Simulation summary

bare (100)-oriented germanium surface with asymmetric dimers in a primitive (2×2) pattern, surface Ge atom (bonded to 3 Ge, and to C of the adsorbate; 0.4 Å below the adsorbate-free surface's top heavy atom) beside the adsorbed product of the step AlMe3 → AlMe2* + Me*, at a coverage of 0.78/nm² / r2SCAN+rVV10 (remark: the product may have lower forms) / length of the shortest germanium–germanium bond: 2.46 angstrom / maximum bond distance r<sub>max</sub>(Ge–Ge): 2.52 angstrom / distance from surface Ge to the bonded C atom of the adsorbate: 1.97 angstrom